Simulation summary

Q: What does rev-vdW-DF2 give for Pb3Se2Te (space group C2/c)?
A: The theoretical bandgap energy is 0.47 eV.

Experiment gives TiO2 (P42/mnm) a band gap of 3.0 eV (rutile, bulk).
Q: What does WC give for rutile TiO2 (space group P42/mnm)?
A: The theoretical bandgap energy is 1.85 eV.

Q: What does r²SCAN give for CuPt (100) (space group C2/m) (film 6.6 angstroms in thickness)?
A: The theoretical bandgap energy is 0.00 eV.

Q: What does HSE06@PBE give for a (110)-oriented film of SiS2 (about 10 Å thick, with tellurium in place of the outermost sulfur)?
A: The theoretical bandgap energy is 2.50 eV.

Experimentally, Si0.5Ge0.5 (alloy, amorphous) has an optical gap of 1.43 eV (film, hydrogenated a-Si,Ge:H, about 50 at.% Ge, magnetron sputtered, Tauc plot).
Task: estimate the GGA-PBE result for zinc-blende Si0.5Ge0.5 (110) (4.0 Å thick hydrogen-passivated film).
Answer: theoretical bandgap energy 2.15 eV

In experiments on In0.5Al0.5N (alloy, wurtzite, P63mc), the optical gap is 2.56 eV (film, sputtered on sapphire, degenerate n-type 10^20-10^21 cm-3, Burstein-Moss shifted).
Q: What does HSE06@PBE give for ordered In0.5Al0.5N (11-20) (space group R3m) (film 5.0 angstroms in thickness)?
A: The theoretical bandgap energy is 1.47 eV.

Task: estimate the HSE result for In2ScYN4 (space group Pmm2).
Answer: theoretical bandgap energy 2.35 eV

Experiment gives CsF (Fm-3m) a band gap of 9.9 eV (rocksalt).
Task: estimate the r²SCAN result for NaCl-type CsF.
Answer: theoretical bandgap energy 6.14 eV

Q: What does HSE06+D4 give for MgZnSe2 (space group P3m1)?
A: The theoretical bandgap energy is 2.62 eV.

Measurements on bulk AlP (F-43m) find a band gap of 2.45 eV (300 K, indirect).
Task: estimate the DFT-LDA result for B3 AlP (110) (film 11.7 angstroms in thickness).
Answer: theoretical bandgap energy 1.24 eV

Q: What does HSE06@PBE give for a 2D form of ordered WSe1.5S0.5 (space group Cm) (2L)?
A: The theoretical bandgap energy is 1.84 eV.

Q: What does GGA-PBEsol give for fluorite-type CoSi2 (311) (space group Fm-3m) (film 6.4 angstroms in thickness)?
A: The theoretical bandgap energy is 0.00 eV.